First-principles data

Q: What does GGA-PBE give for Ag1 Au1 [P6$_{3}$/mmc]?
A: The theoretical bandgap energy is 0.0 eV.

Q: What does HSE06@PBE give for a freestanding sheet of boron arsenide [P-6m2] (2L) (remark: doubtful: the k-mesh, or the interpolation on it, may be too coarse)?
A: The theoretical bandgap energy is 1.0 eV.
Experiment gives bulk BAs (zincblende, F-43m) a band gap of 1.82 eV.

Q: What does GGA-PBEsol give for a freestanding sheet of Bi4 S5 Sb2 Te4?
A: The theoretical bandgap energy is 0.5 eV.

Task: estimate the LDA result for YTeF [P4/nmm].
Answer: theoretical bandgap energy 0.7 eV

Q: What does HSE06+D3(BJ)-ATM give for the (100) surface of SnSiO4 [P-421m] (6.8 Å film)?
A: The theoretical bandgap energy is 3.8 eV.

Q: What does r2SCAN+rVV10 give for tetragonal sodium tantalate?
A: The theoretical bandgap energy is 2.8 eV.
In experiments on NaTaO3 (orthorhombic, Pnma), the band gap is 4.1 eV (direct).

Q: What does r2SCAN+rVV10 give for the (11-20) surface plane of B1 In1 P2 [R3m] (7.3 Å thick film)?
A: The theoretical bandgap energy is 0.8 eV.

Q: What does GFN1-xTB (tight binding) give for Ge1 N4 Si2 [R3m]?
A: The theoretical bandgap energy is 2.7 eV.

Task: estimate the GGA-PBEsol result for the (010) surface plane of Cl1 Cs1 F1 H1 [Ima2] (3.4 Å thick film).
Answer: theoretical bandgap energy 5.0 eV

Q: What does PW91 give for As1 Ga1 Mo1 [I4mm]?
A: The theoretical bandgap energy is 0.0 eV.

Q: What does HSE give for a freestanding sheet of Mg2 S1 Se6 Si1 [R3] (1-layer)?
A: The theoretical bandgap energy is 1.7 eV.

Q: What does HSE give for rhombohedral barium titanate?
A: The theoretical bandgap energy is 3.7 eV.
When BaTiO3 (perovskite, P4mm) is measured, the band gap is 3.3 eV (approximate).